Calculated properties

F-terminated m-HfO<sub>2</sub>(-111) (18.3 F nm⁻²), top Hf atom (originally bonded to 6 F; already out on the surface, 6.3 Å from its lattice site) carrying 1 N2H4, in a rebuilt form of the surface, 1.31 nm² cell | r2SCAN+rVV10 (remark: the surface has many rebuilt forms, and lower ones may exist; the surface is metastable, as it has a lower form) | Bader charge of the Hf atom 2.83 e | total Bader charge of the ligands 0.17 e | outward displacement of the Hf atom -0.57 Å | bond length from the Hf atom to its nearest bonded surface atom 2.12 Å | residual coordination number of the Hf atom to the surface 4